Simulation summary

Within r²SCAN, the (110) surface of TiNbRe2 (space group Fm-3m) is found to have a r2SCAN-calculated energy of nondissociative adsorption of NH3 of -1.00 eV.

The (10-10) face of V2Ti2AlN3 (space group P63/mmc) was studied in r²SCAN, where its r2SCAN-calculated energy of nondissociative adsorption of NH3 equals -0.86 eV.

The (103) face of Sc3SiS2 (space group Immm) was studied in r²SCAN, where its r2SCAN-calculated energy of nondissociative adsorption of NH3 equals -0.94 eV.

The (112) face of In4NiSr (space group Cmcm) was studied in r²SCAN, where its r2SCAN-calculated energy of nondissociative adsorption of NH3 equals -0.79 eV.

The (001) face of CdPb2O2Br2 (space group C2/m) was studied in r²SCAN, where its r2SCAN-calculated energy of nondissociative adsorption of NH3 equals -0.28 eV.

The (110) surface of V5Ge2B (space group I4/mcm) was studied in r²SCAN, where its r2SCAN-calculated energy of nondissociative adsorption of NH3 equals -1.43 eV.

Within r²SCAN, the (100) face of ZrSc3O (space group P4/mmm) is found to have a r2SCAN-calculated energy of nondissociative adsorption of NH3 of -1.12 eV.

The (001) face of Bi5La9O5 (space group P4/n) was studied in r²SCAN, where its r2SCAN-calculated energy of nondissociative adsorption of NH3 equals -0.73 eV.

Within r²SCAN, the (110) face of Pb3Hg (space group P4/mmm) is found to have a r2SCAN-calculated energy of nondissociative adsorption of NH3 of -0.19 eV.

Within r²SCAN, the (10-1) face of NbHf5N6 (space group C2/m) is found to have a r2SCAN-calculated energy of nondissociative adsorption of NH3 of -1.11 eV.

Within r²SCAN, the (110) face of La4Ge7 (space group C2221) is found to have a r2SCAN-calculated energy of nondissociative adsorption of NH3 of -0.91 eV.

The (201) face of Nd4PTe3 (space group Cmmm) was studied in r²SCAN, where its r2SCAN-calculated energy of nondissociative adsorption of NH3 equals -0.90 eV.

The (110) face of MnMoZr (space group Cmcm) was studied in r²SCAN, where its r2SCAN-calculated energy of nondissociative adsorption of NH3 equals -1.18 eV.

The (100) surface of La2Au3In5 (space group Cmc21) was studied in r²SCAN, where its r2SCAN-calculated energy of nondissociative adsorption of NH3 equals -1.05 eV.

Within r²SCAN, the (105) face of alpha-ThSi2-type lanthanum digermanide is found to have a r2SCAN-calculated energy of nondissociative adsorption of NH3 of -0.93 eV.

The (0001) face of GeSb3Se6 (space group R3) was studied in r²SCAN, where its r2SCAN-calculated energy of nondissociative adsorption of NH3 equals -0.32 eV.